Task: estimate the r²SCAN result for an O vacancy near the HfO2/SiO2/Si0.75Ge0.25(001) interface (Si0.75Ge0.25 strained to Si) (2.6 Å into the amorphous SiO2 from interface 1, the upper (001) face of Si0.75Ge0.25 against SiO2, total charge 0, reaction: among the atoms of Si-Si + a free H atom, a step that breaks Si-H and forms Si-Si and Si-H) (remark: one path at one site in one model; the start was held apart, and is no minimum; not checked against measurements).
Answer: initial-state energy referenced to the neutral site and a free hydrogen atom -0.67 eV